Calculated properties

Sc3GaO6 (space group P-3m1) was studied in PBEsol (remark: without LO-TO splitting), where its top zone-centre optical mode equals 669 cm-1.
Mn2Ge3S2Se3 (space group R3m) (under 0.5 GPa pressure) was studied in PET-OMat-S (machine-learned potential) (remark: without LO-TO splitting), where its top zone-centre optical mode equals 233 cm-1.
LuOs2Al2B (space group P4/mmm) was studied in PBEsol (remark: without LO-TO splitting), where its top zone-centre optical mode equals 672 cm-1.
ordered Cd0.25Zn0.75S0.75Se0.25 (space group R3m) (at the lattice parameters of MgZn3S3Se) was studied in r²SCAN (remark: without LO-TO splitting), where its top zone-centre optical mode equals 352 cm-1.
Within HSE06, Mo2AuC (space group R3m) (remark: without LO-TO splitting) is found to have a top zone-centre optical mode of 647 cm-1.
NiAs-type SnCu (biaxial ε_∥ = +2%, (0001) plane) was studied in HSE06 (remark: without LO-TO splitting), where its top zone-centre optical mode equals 229 cm-1.
ordered Cs0.5Rb0.5HCl2 (space group I422) was studied in PBEsol (remark: without LO-TO splitting), where its top zone-centre optical mode equals 1017 cm-1.
MgPd2Ga (space group P4/mmm) was studied in LDA (remark: without LO-TO splitting), where its top zone-centre optical mode equals 300 cm-1.
Ca2LaNbO6 (space group R3) (at 8 GPa) was studied in r²SCAN (remark: without LO-TO splitting), where its top zone-centre optical mode equals 755 cm-1.
Cs5AuO2Te (space group P4/mmm) was studied in PBEsol (remark: without LO-TO splitting), where its top zone-centre optical mode equals 575 cm-1.
Within MACE-MPA-0 (machine-learned potential), Ta4GaC2P (space group P-6m2) (remark: without LO-TO splitting) is found to have a top zone-centre optical mode of 531 cm-1.
Within PET-MAD-S 1.6 (machine-learned potential), K5NCl2 (space group R-3m) (remark: without LO-TO splitting) is found to have a top zone-centre optical mode of 307 cm-1.
Within r²SCAN, Pt8NiPd (space group P4/m) (biaxial ε_∥ = -0.8%, (001) plane) (remark: doubtful: the cells may be in different spin or electronic states, so their differences needn't come from the stated change; without LO-TO splitting) is found to have a top zone-centre optical mode of 195 cm-1.
Within HSE06, V2Al3 (space group C2/m) (+2% strain applied along the [001] axis) (remark: without LO-TO splitting) is found to have a top zone-centre optical mode of 371 cm-1.
Ti2PtNiGe2 (space group R3m) (-1% uniaxial strain along [0001]) was studied in r²SCAN (remark: without LO-TO splitting), where its top zone-centre optical mode equals 302 cm-1.
Within HSE06, MgGa2Ge (space group P4/mmm) (remark: without LO-TO splitting) is found to have a top zone-centre optical mode of 222 cm-1.
Within PBEsol, Cs2CdSnI6 (space group Fm-3m) (remark: without LO-TO splitting) is found to have a top zone-centre optical mode of 126 cm-1.
Within PET-OMAD-S+D3(BJ) (machine-learned potential), wurtzite MgTe (space group P63mc) (-0.75% biaxial strain in the (0001) plane) (remark: without LO-TO splitting) is found to have a top zone-centre optical mode of 277 cm-1.
Within PET-OMAD-S (machine-learned potential), Pb5SnS2Te4 (space group Pm) (biaxial ε_∥ = -3.6%, (100) plane) (remark: without LO-TO splitting) is found to have a top zone-centre optical mode of 183 cm-1.
Within PET-OMat-S (machine-learned potential), CaRhPtO6 (space group P312) (remark: without LO-TO splitting) is found to have a top zone-centre optical mode of 592 cm-1.
Within HSE06, MoC (space group Cmcm) (at 12 GPa) (remark: without LO-TO splitting) is found to have a top zone-centre optical mode of 593 cm-1.
CdBr2 (space group Fm-3m) was studied in PBEsol (remark: without LO-TO splitting), where its top zone-centre optical mode equals 120 cm-1.
Within PET-OMAD-S (machine-learned potential), Mg5CdS2Se2Te2 (space group P1) (remark: without LO-TO splitting) is found to have a top zone-centre optical mode of 331 cm-1.
WVGe2Si2 (space group Cm) was studied in PBEsol (remark: without LO-TO splitting), where its top zone-centre optical mode equals 391 cm-1.
Al5P2As3 (space group I-4m2) was studied in r²SCAN (remark: without LO-TO splitting), where its top zone-centre optical mode equals 451 cm-1.
Within r²SCAN, MgLu2GeO6 (space group R3) (at the lattice parameters of MgIn2GeO6) (remark: without LO-TO splitting) is found to have a top zone-centre optical mode of 697 cm-1.
Within r2SCAN+D3(BJ), ZrSn2Se6 (space group C2/m) (remark: without LO-TO splitting) is found to have a top zone-centre optical mode of 253 cm-1.
Within Stillinger-Weber (force field), Cd5HgSe4Te2 (space group P3m1) (under uniaxial strain of +4.5% in the [11-20] direction, other dimensions fixed) (remark: without LO-TO splitting) is found to have a top zone-centre optical mode of 241 cm-1.
Within r2SCAN+D3(BJ)-ATM, K3LuTa2O8 (space group P-3m1) (on the lattice of K3LuV2O8) (remark: without LO-TO splitting) is found to have a top zone-centre optical mode of 959 cm-1.
Within PBEsol, ordered Al0.5Ga0.5N (space group Pmc21) (remark: without LO-TO splitting) is found to have a top zone-centre optical mode of 713 cm-1.
Within PBEsol, Sr2AlTaO6 (space group P4/mmm) (remark: without LO-TO splitting) is found to have a top zone-centre optical mode of 776 cm-1.
Within PBEsol, MnAlF5 (space group Immm) (remark: without LO-TO splitting) is found to have a top zone-centre optical mode of 658 cm-1.